* SiO2 on pseudomorphic Si0.75Ge0.25(001) with the in-plane lattice constant of Si, Si dangling bond (backed by two Si and one Ge, a centre of the Pb family) with added O near the interface, 0.9 Å deep in Si0.75Ge0.25, measured from interface 1: HISS (remark: one site in one model; a lower structure may be missing; the passivant also bonds to other atoms; includes a wider rearrangement of the stack; its rebonding leaves an atom further out short of a bond; the same calculation in HSE06 missed its lab check) thermodynamic charge-state transition energy (+1/0) from the valence band top of Si0.75Ge0.25 0.16 eV